AgGaSeTe (I212121) | PBEsol | shear modulus (Hill average) 17.77 GPa | Young's modulus (Hill average) 47.96 GPa | Poisson's ratio (Hill average) 0.349 | longitudinal speed of sound in a polycrystal 3.603 km/s | transverse speed of sound in a polycrystal 1.734 km/s
beta-BaO8P2Zr | PBEsol | shear modulus (Hill average) 40.85 GPa | Young's modulus (Hill average) 102.7 GPa | elastic constant C11 161.8 GPa | elastic constant C12 76.38 GPa | elastic constant C13 31.60 GPa | elastic constant C33 83.82 GPa
Cu6In3Nb2Ta (Cmmm) | PET-OMAD-S (machine-learned potential) | shear modulus (Hill average) 43.50 GPa | Young's modulus (Hill average) 117.3 GPa | Poisson's ratio (Hill average) 0.348 | longitudinal speed of sound in a polycrystal 4.349 km/s | transverse speed of sound in a polycrystal 2.100 km/s | elastic Debye temperature 282.9 K
AlCdSbSe (R3m) | PET-OMat-S (machine-learned potential) | shear modulus (Hill average) 20.98 GPa | Young's modulus (Hill average) 54.52 GPa | elastic constant C11 76.48 GPa | elastic constant C12 30.76 GPa | elastic constant C13 26.76 GPa | elastic constant C33 86.91 GPa
Al2In2PSb3 (P3m1) | PET-OMAD-S (machine-learned potential) | shear modulus (Hill average) 21.96 GPa | Young's modulus (Hill average) 57.48 GPa | elastic constant C11 76.90 GPa | elastic constant C12 37.40 GPa | elastic constant C13 30.95 GPa | elastic constant C33 100.7 GPa
Cd2Mg2S2Te3Zn (Cm) | MACE-MPA-0 (machine-learned potential) | shear modulus (Hill average) 15.65 GPa | Young's modulus (Hill average) 41.35 GPa | highest zone-centre vibration of the computed cell 301.2 cm⁻¹ | energy of mixing from Mg2Cd3S2Te3 and Mg2Zn3S2Te3 in the Imm2 structure 8.274 meV/atom | Poisson's ratio (Hill average) 0.321 | longitudinal speed of sound in a polycrystal 3.692 km/s
CsRb3Pt2H4 (Amm2) | PET-MAD-S 1.6 (machine-learned potential) | shear modulus (Hill average) 9.93 GPa | Young's modulus (Hill average) 25.20 GPa | highest zone-centre vibration of the computed cell 1985 cm⁻¹ | Poisson's ratio (Hill average) 0.270 | longitudinal speed of sound in a polycrystal 2.389 km/s | transverse speed of sound in a polycrystal 1.341 km/s
sulvanite-type copper vanadium telluride | r2SCAN | shear modulus (Hill average) 20.82 GPa | Young's modulus (Hill average) 51.75 GPa | elastic constant C11 60.69 GPa | elastic constant C12 19.98 GPa | elastic constant C44 21.13 GPa | Poisson's ratio (Hill average) 0.243
Hg2Li2SeTe (C2/m) | PET-MAD-S 1.6 (machine-learned potential) | shear modulus (Hill average) 9.53 GPa | Young's modulus (Hill average) 24.65 GPa | Poisson's ratio (Hill average) 0.294 | longitudinal speed of sound in a polycrystal 2.251 km/s | transverse speed of sound in a polycrystal 1.217 km/s | elastic Debye temperature 135.2 K
Al3GaIn2N6 (P31m) | SevenNet-l3i5 (machine-learned potential) | shear modulus (Hill average) 79.73 GPa | Young's modulus (Hill average) 205.3 GPa | elastic constant C11 275.4 GPa | elastic constant C12 119.2 GPa | elastic constant C13 89.75 GPa | elastic constant C33 302.7 GPa
LiIrSe2 (P-3m1) | PET-OMat-S (machine-learned potential) | shear modulus (Hill average) 33.36 GPa | Young's modulus (Hill average) 84.48 GPa | elastic constant C11 157.9 GPa | elastic constant C12 57.07 GPa | elastic constant C13 34.48 GPa | elastic constant C33 56.09 GPa
AgAl4Ti5 (P4/mmm) | PBEsol | shear modulus (Hill average) 67.48 GPa | Young's modulus (Hill average) 170.9 GPa | elastic constant C11 196.7 GPa | elastic constant C12 76.50 GPa | elastic constant C13 93.93 GPa | elastic constant C33 176.7 GPa
HfMoNi6 (P-6m2) | PET-OMat-S (machine-learned potential) | shear modulus (Hill average) 83.27 GPa | Young's modulus (Hill average) 219.9 GPa | elastic constant C11 328.2 GPa | elastic constant C12 149.3 GPa | elastic constant C13 134.4 GPa | elastic constant C33 343.4 GPa
Cd3ZnS3Te (Pm) | MACE-MPA-0+D3(BJ) (machine-learned potential) | shear modulus (Hill average) 15.21 GPa | Young's modulus (Hill average) 41.75 GPa | Poisson's ratio (Hill average) 0.372 | longitudinal speed of sound in a polycrystal 3.858 km/s | transverse speed of sound in a polycrystal 1.741 km/s | elastic Debye temperature 197.6 K
O2Sc2Se (P-3m1) | SevenNet-l3i5 (machine-learned potential) | shear modulus (Hill average) 48.98 GPa | Young's modulus (Hill average) 127.3 GPa | elastic constant C11 166.8 GPa | elastic constant C12 77.33 GPa | elastic constant C13 70.72 GPa | elastic constant C33 182.4 GPa
Cd4Hg2S4TeSe (P1) | PET-MAD-S 1.6 (machine-learned potential) | shear modulus (Hill average) 13.66 GPa | Young's modulus (Hill average) 37.65 GPa | highest zone-centre vibration of the computed cell 278.7 cm⁻¹ | energy of mixing from Cd2HgS2Te and Cd2HgS2Se in the Cm structure 2.170 meV/atom | Poisson's ratio (Hill average) 0.378 | longitudinal speed of sound in a polycrystal 3.426 km/s